Computed values

PBE gives Cd4Sb6ICl [C2] a formation energy of -0.24 eV/atom.

revPBE gives wurtzite BeTe [P63mc] a formation energy of -0.25 eV/atom.

PBEsol gives Co2PtNiAs2 [P-62m] (remark: doubtful: it includes the strain energy of another functional's geometry) a formation energy of -0.07 eV/atom.

LDA predicts that ordered WSe1.5Te0.5 [P3m1] (remark: doubtful: it includes the strain energy of another functional's geometry) has a formation energy of -0.46 eV/atom.

PBEsol predicts that GaSc2B3Sb6 [P3m1] has a formation energy of 0.21 eV/atom.

r²SCAN+D3(BJ) gives BaAg2S2 [P-3m1] a formation energy of -1.08 eV/atom.

MS2 predicts that NaSnO3 [P4mm] (remark: doubtful: it includes the strain energy of another functional's geometry) has a formation energy of -1.17 eV/atom.

optB88-vdW gives ZrSiC2 [P3m1] (remark: doubtful: it includes the strain energy of another functional's geometry) a formation energy of -0.16 eV/atom.

PBE+D3(BJ) gives SbScSeTe2 [R3m] a formation energy of -0.77 eV/atom.

PET-OMat-S (machine-learned potential) predicts that RuBC [P63mc] has a formation energy of 0.26 eV/atom.

AM05 gives Sr2AgTlO4 [P4/mmm] a formation energy of -1.44 eV/atom.

PET-MAD-S 1.6 (machine-learned potential) gives YInB2N4 [P2/m] a formation energy of -1.03 eV/atom.